We ran r2SCAN meta-GGA on an In atom (bonded to 6 O; 3.44 Å from the defect) at interstitial H (charge +1; as a hydroxyl; nearest metals In at 2.4 Å, In at 2.4 Å, In at 3.0 Å, Ga at 3.1 Å and Ga at 3.1 Å) in amorphous In-Ga oxide (In:Ga = 2:1) (remark: not checked against measurements; a learned potential made the glass; without the cell's charged background, about 0.2 eV higher per unit of positive charge; with the core hole its sign may differ) and found that its ΔE$_{B}$(In 1s, initial state) with respect to the pristine-film In average is -0.24 eV and its initial-state indium 1s core-electron binding energy minus that of the same atom without the defect is -0.12 eV.
We ran r2SCAN meta-GGA on an In atom (bonded to 5 O and 1 H; to 6 O without the defect; 2.14 Å from the defect) at an O vacancy holding one H (charge +1; as H on metal; the missing O was bonded to 3 In; nearest metals In at 1.9 Å, In at 2.0 Å, In at 2.1 Å, In at 3.6 Å and In at 3.7 Å) in non-crystalline In-Zn oxide of metal composition In:Zn = 5:1 (remark: not checked against measurements; a learned potential made the glass; without the cell's charged background, about 0.2 eV higher per unit of positive charge; with the core hole its sign may differ) and found that its ΔE$_{B}$(In 1s, initial state) with respect to the pristine-film In average is 0.52 eV and its initial-state indium 1s core-electron binding energy minus that of the same atom without the defect is 0.66 eV.
When an In atom (neighbours O at 2.06, 2.10, 2.14, 2.24 and 2.27 Å; nearest metal Zn at 3.22 Å; 2.65 Å from the defect) at interstitial H (charge +1; as a hydroxyl; nearest metals In at 2.5 Å, Ga at 2.6 Å, In at 2.7 Å, In at 2.7 Å and In at 2.7 Å) in amorphous phase of In-Ga-Zn-O with 3:1:1 cation stoichiometry is calculated with r2SCAN meta-GGA (remark: not checked against measurements; a learned potential made the glass; without the cell's charged background, about 0.2 eV higher per unit of positive charge; with the core hole its sign may differ), the ΔE$_{B}$(In 1s, initial state) with respect to the pristine-film In average is 0.46 eV and the initial-state indium 1s core-electron binding energy minus that of the same atom without the defect is 0.45 eV.
When an In atom (bonded to 5 O; 2.83 Å from the defect) at an O vacancy (charge +2; the missing O was bonded to 3 In; nearest metals In at 2.4 Å, In at 2.6 Å, In at 2.8 Å, In at 2.8 Å and Ga at 2.9 Å) in non-crystalline In-Ga oxide of metal composition In:Ga = 3:1 is calculated with r2SCAN meta-GGA (remark: not checked against measurements; a learned potential made the glass; without the cell's charged background, about 0.2 eV higher per unit of positive charge; with the core hole its sign may differ), the ΔE$_{B}$(In 1s, initial state) with respect to the pristine-film In average is 0.17 eV and the initial-state indium 1s core-electron binding energy minus that of the same atom without the defect is 0.25 eV.
When an In atom (bonded to 5 O; to 6 O without the defect; 2.51 Å from the defect) at an O vacancy holding one H (charge +1; as H on metal; the missing O was bonded to 4 In and 1 Zn; nearest metals Zn at 2.1 Å, In at 2.3 Å, In at 2.3 Å, In at 2.5 Å and In at 2.7 Å) in amorphous In-Zn oxide (In:Zn = 2:1) is calculated with r2SCAN meta-GGA (remark: not checked against measurements; a learned potential made the glass; without the cell's charged background, about 0.2 eV higher per unit of positive charge; with the core hole its sign may differ), the ΔE$_{B}$(In 1s, initial state) with respect to the pristine-film In average is 0.29 eV and the initial-state indium 1s core-electron binding energy minus that of the same atom without the defect is 0.15 eV.